formula	symmetry	theory	calculated density [g cm⁻³]	nearest-neighbor distance averaged over all atoms [Å]	unit-cell parameter a [Å]	lattice parameter b [Å]	c [Å]	β (conventional cell) [°]
HfRu2MoO8	P2/m	GGA-PBEsol	7.557	1.966	4.671	3.063	9.286	90.68